First-principles data

Compound; Symmetry; System; Theory; Remark; Result; measured
CoNi3Si8; Cmmm, no. 65; biaxially strained by +3% in the (001) plane; MACE-MPA-0 (machine-learned potential); -; "energy relative to the unstrained cell 17.16 meV/atom; mean in-plane stress, positive in tension 6.418 GPa"; -
BAl3P2As2; Pmm2; -; MS2; -; calculated band gap 1.13 eV; -
In2GaAlSb4; P3m1, no. 156; -; LDA; doubtful: it includes the strain energy of another functional's geometry; formation energy -0.09 eV per atom; -
zinc-blende AlP; F-43m, no. 216; biaxially strained by +1% in the (111) plane; PBEsol; -; calculated smallest direct gap 2.933 eV; unstrained AlP (zincblende, F-43m): smallest direct gap 3.63 eV (4 K, optical)